Calculated properties

Mn2PtPd in Pmmm; PET-OMat-S (machine-learned potential) (remark: not the ground state); compression modulus: 121 GPa
PdFeCo6 in Cmmm; PET-OMat-S (machine-learned potential); compression modulus: 171 GPa